Task: estimate the PBEsol result for an yttrium substitutional on silicon (Y_Si) in beta-SiC (in the q = -1 charge state) (remark: from a small supercell, whose images affect the defect strongly).
Answer: onsite force constant Φ_ii of the yttrium atom along any direction 21.4 eV/Å²

Q: What does PBEsol ΔSCF on r2SCAN+rVV10 geometries give for a surface Al atom (bonded to 3 N and 2 F; 1.7 Å below the surface's top heavy atom; one of 3 alike) of AlN(0001) with 75% F coverage relative to the top-layer Al sites (remark: its lab check passed, but had no case like this; the slab has an unscreened polarization field; the slab's own field lowers the top's lines by roughly 0.55 eV against the substrate's)?
A: The Al 2p3/2 chemical shift referenced to the substrate's own Al 2p3/2 line is 1.20 eV.

Q: What does r²SCAN give for GaAs (F-43m) with Ge on 3.7% of the As sites (8.1×10²⁰ cm⁻³) (periodic array of neutral dopants, at the undoped r2SCAN lattice, no spin-orbit coupling) (remark: not checked against measurements)?
A: The rigid-band E_V − E_F of the undoped host at the same hole density is 0.251 eV and the rigid-band DOS at E_F of the host at the same p-type carrier concentration is 5.1e+21 per eV per cm³.

Task: estimate the r²SCAN result for neodymium-doped HfO2 in the polar Pca2_1 phase, Nd on 12.5% of cation sites with compensating V_O on 3.12% of O sites (0 GPa, one Hf28Nd4O62 quasirandom supercell, spatially uniform +P to −P switching, cross-plane oxygen motion through Pbcm) (remark: not checked against measurements; the polar phase is strongly distorted; includes an atom's hop to another site).
Answer: polarization switching barrier 195.1 meV per formula unit, energy of the polarization-reversed state with respect to the starting state, for a fixed dopant arrangement 25.4 meV per formula unit and spontaneous polarisation along c, taken as half the switched charge 75.2 μC/cm2

Task: estimate the r2SCAN-D4//ωB97X-D3(BJ) result for the gas-phase ion-pair formation e⁻ + AlMe3(thf) → AlMe2(thf)⁺ + CH3⁻ + e⁻ (thf: tetrahydrofuran) (remark: not checked against measurements).
Answer: thermodynamic threshold (T = 0 K) 8.09 eV

Task: estimate the optB88-vdW//rev-vdW-DF2 result for the reaction Ru(CH2CHCHCH2)(CO)3(g) + 11 O3(g) → Ru(s) + 4 CO2(g) + 3 CO(g) + 11 O2(g) + 3 H2O(g) (remark: this method missed its lab check, putting depositions too far uphill).
Answer: ΔE_rxn (electronic) -35.77 eV, reaction free energy at 200 °C with each gas at 1 bar -41.89 eV, reaction free energy at 300 °C with each gas at 1 bar -43.17 eV and reaction free energy at 400 °C with each gas at 1 bar -44.42 eV

Task: estimate the r2SCAN on r2SCAN+rVV10 geometries result for a surface Ni atom (bonded to 6 Al and 4 Ni, and to Al of the adsorbate; 0.2 Å below the adsorbate-free surface's top heavy atom) beside intact adsorbed Al(NMe2)3 on bare, unpassivated (110) NiAl (θ = 1.08 nm⁻²).
Answer: initial-state Bader charge of Ni (no core hole) -2.35 e and Bader charge on core-ionised Ni, counting the hole's positive charge -1.60 e

Q: What does LAK on r2SCAN geometries give for an O atom (bonded to 1 In and 3 Zn; 3.57 Å from the defect) at interstitial H (charge -1; as H on metal; nearest metals Zn at 1.8 Å, In at 1.8 Å, Ga at 2.3 Å, Zn at 2.6 Å and In at 3.5 Å) in amorphous In-Ga-Zn oxide (In:Ga:Zn = 3:1:2) (remark: such values missed their lab check; a learned potential made the glass; usually not the lowest form at this charge)?
A: The ¹⁷O C_Q is -3.52 MHz.

Q: What does CCSD(T)//ωB97X-D3(BJ) give for the fragmentation of gaseous SiH(NCO) into SiH and NCO⁻ upon electron capture (remark: not checked against measurements)?
A: The thermodynamic threshold (T = 0 K) is 1.12 eV.

Task: estimate the r2SCAN+rVV10 result for the initially bare bixbyite Y2O3(111) surface after replacement of 0.5 O/nm² with Cl (2 Cl per O replaced) (simulation cell with a 1.94 nm² cross-section parallel to the surface).
Answer: q_Y from Bader analysis before modification, averaged over surface Y that will bond to 1 added Cl 2.19 e, mean Bader charge of surface Y bonded to 1 added Cl, after modification 2.20 e, average initial length of the Y–O back bonds left unbroken by the modification, for surface Y atoms that bond to 1 added Cl 2.277 Å and ⟨d(Y–O)⟩ of the intact back bonds after modification for surface Y bonded to 1 of the added Cl atoms 2.264 Å

Q: What does transition-state theory on rev-vdW-DF2//r2SCAN+rVV10 give for the reaction HfCp(NMe2)3 → Hf(C5H5)(NMe2)2* + NMe2* (HfCp(NMe2)3 = (cyclopentadienyl)tris(dimethylamido)hafnium) at a full inhibitor layer of methanethiol (bound by MeSH → CH3S* + ½ H2; 6.1 per nm²), less one molecule per cell, on bare Cu(111) (1.48 nm² cell, gas at 10 Pa) (remark: not checked against measurements; an unconfirmed saddle; the inhibitors move aside, over an unknown barrier; with estimated vibrations)?
A: The log10(k/s⁻¹) from the adsorbed state at 250 °C is -4.9.

Task: estimate the ωB97M-V//r2SCAN+rVV10 result for the reaction O-H* + O-Hf(OMe)3* → (O)2Hf(OMe)2* + MeOH (later ligand exchange; following O-H* + Hf(OMe)4 → O-Hf(OMe)3* + MeOH; the grafted Hf is bonded to two O of the surface) on hydroxylated monoclinic HfO2(-111), with 2.3 terminal OH and 2.3 bridging OH per nm² (1.31 nm² cell) (remark: r2SCAN+rVV10 missed its lab check on barriers).
Answer: forward reaction barrier, E_a,fwd 2.03 eV, reverse barrier from the adsorbed products 0.03 eV and E_a,overall incl. desorption (largest energy increase from any state to a later one) 3.71 eV

Q: What does rev-vdW-DF2 give for the reaction CH3CH* → CH3* + CH* on Al-terminated γ-TiAl(110) (remark: this method missed its lab check)?
A: The activation barrier relative to the adsorbed reactant is 1.42 eV.

Q: What does r2SCAN+rVV10 give for a shorted capacitor with tetragonal (P42/nmc) ZrO2(100) meeting the terminal Si plane of CoSi2(001) at both interfaces (8 cation planes thick, clamped to the polar phase's lattice, pseudocubic indices, fourfold axis in the plane along the polar phase's long axis, fluorite-type CoSi2 strained to fit the film, abrupt single-domain model, planes counted from an interface, mean of both sides) (remark: not checked against measurements; the film's middle turned polar)?
A: The average Bader charge of the cations in cation plane 1 is 2.45 e, the average Bader charge of the cations in cation plane 2 is 2.68 e, the average Bader charge of the cations in cation plane 3 is 2.68 e and the average Bader charge of the cations in cation plane 4 is 2.68 e.

Task: estimate the HSE06 on r2SCAN geometries result for an In atom (bonded to 6 O; 3.87 Å from the defect) (the higher in coupling of 2 such) at an O vacancy holding two H (charge 0; as two H on metals; the missing O was bonded to 2 In and 2 Zn; nearest metals Zn at 2.0 Å, In at 2.1 Å, In at 2.2 Å, Zn at 2.5 Å and Zn at 3.4 Å) in amorphous phase of In-Ga-Zn-O with 2:1:1 cation stoichiometry (remark: such values missed their lab check, which had only other elements; a learned potential made the glass).
Answer: ¹¹⁵In quadrupolar coupling constant C_Q 249 MHz

Q: What does r2SCAN on r2SCAN+rVV10 geometries give for the reaction Ta-O + NH3 → Ta-NH2 + H-O of one molecule with one Ta-O bond in amorphous-phase Ta2O5 (at a typical Ta–O–Ta linkage of 167°, breaking bond 2.02 Å, target Ta bonded to 6 O, leaving O to 2 Ta) (remark: barely checked against measurements; a learned potential made the glass; other bonds change too; probably about 0.2 eV too low, to judge by coupled cluster on molecules; the search is unsure in glasses with a metal; the attacked bond doesn't fully break; a higher saddle may lie on the way)?
A: The saddle-point energy (isolated molecule + pristine glass taken as zero) is 2.06 eV.

Task: estimate the PBE0-D3(BJ)/SMD//B3LYP-D4 result for Si–O bond scission by aqueous HF in the presence of H3O⁺ for the SiH(OSiH3)2–OSiH3 cluster model of hydrogen silsesquioxane (HSQ) (3 extra explicit H2O, [preassociated etchant] = 1 M, associative mechanism) (remark: this method missed its lab check; in ωB97M-V/SMD it lies below a neighboring minimum, so is no barrier from that side).
Answer: G_rel(TS2) at 25 °C (Si–O bond rupture, isolated reactants = 0) 57.9 kJ mol⁻¹

Task: estimate the RPBE//r2SCAN+rVV10 result for CF3C2H4SH adsorbed on clean Mo(110) (cell footprint 1.12 nm²) (remark: not checked against measurements).
Answer: molecular E_ads, negative for exothermic adsorption -0.75 eV

Q: What does r2SCAN + SOC + Boltzmann transport with a constant mean free path give for La3Ni4Ga2 (space group C2/m, monoclinic) (r2SCAN-optimized geometry with lattice parameters b < c < a) (remark: not checked against measurements)?
A: The transverse ordinary magnetoresistance Δρ/ρ_0 (three-axis mean, B × mean free path = 100 T·nm) is 2.7 %, the transverse ordinary magnetoresistance Δρ/ρ_0 (three-axis mean, B × mean free path = 1000 T·nm) is 69 %, the ordinary (orbital) longitudinal magnetoresistance averaged over three axes at a field–mean-free-path product of 100 T nm is 1.4 % and the ordinary (orbital) longitudinal magnetoresistance averaged over three axes at a field–mean-free-path product of 1000 T nm is 29 %.

Q: What does CCSD(T)//ωB97X-D3(BJ) give for the gas-phase dissociative electron attachment e⁻ + ZrCl(OMe)2 → ZrCl(OMe)⁻ + OCH3 (remark: not checked against measurements)?
A: The thermodynamic threshold (T = 0 K) is 4.19 eV.

Q: What does HSE06 on r2SCAN geometries give for a Zn atom (neighbours O at 1.84, 1.90 and 1.94 Å; nearest metal Ga at 2.76 Å; 2.76 Å from the defect) at an O vacancy (charge +2; the missing O was bonded to 1 Ga and 2 Zn; nearest metals Zn at 2.6 Å, Zn at 2.8 Å, Zn at 2.9 Å, Ga at 2.9 Å and Ga at 3.5 Å) in InGaZnO4 with an amorphous structure (remark: such values missed their lab check; a learned potential made the glass)?
A: The ⁶⁷Zn C_Q is 52.6 MHz and the quadrupole asymmetry parameter η is 0.55.

Task: estimate the r2SCAN+rVV10 result for the reaction Si-H* + GeCl4 → Si-Cl* + GeHCl3 on H-terminated Si(100)-(2×1), one H per surface dimer atom (cell footprint 1.18 nm²) (remark: not checked against measurements).
Answer: reaction energy from the separated reactants to the adsorbed products -0.66 eV, overall energy change of reaction from isolated reactants to isolated products -0.39 eV and product desorption energy 0.27 eV

Q: What does r2SCAN + T-matrix and Boltzmann transport give for a titanium substitutional on gallium (Ti_Ga) in wurtzite GaN (defect charge +1, conc. 1E20 cm-3, temp. 300 K, relaxation-time approx., w/o free-carrier scattering) (remark: this method missed its lab check on dopants that give free carriers; the defect's scattering is probably a little low)?
A: The frequency below which phonons carry 50% of the heat is 2.7 THz and the cutoff phonon mean free path for 50% accumulation of κ_lat is 560 nm.

Task: estimate the optB88-vdW//rev-vdW-DF2 result for the reaction Ru(dmbd)(CO)3* → Ru(CO)3* + dmbd* on Ru/Si-terminated CsCl-type RuSi(110) (dmbd: 2,3-dimethylbutadiene) (remark: the same calculation in rev-vdW-DF2 missed its lab check; the path may rise further; only an estimate, as no saddle converged).
Answer: activation barrier relative to the adsorbed reactant 0.56 eV and TS energy vs. gas-phase reactant -0.33 eV